First-principles data

Cu2 Ga2 Ir1 Ni1 Ti2 in P4̄m2 was studied in r2SCAN, where its titanium 3d occupation number per atom equals 2.9, its occupied Ti 3d band center relative to the Fermi level equals -2.32 eV, its nickel 3d occupation number per atom equals 8.8, its occupied Ni 3d band center relative to the Fermi level equals -2.15 eV, its iridium 5d occupation number per atom equals 8.0 and its occupied Ir 5d band center relative to the Fermi level equals -3.30 eV.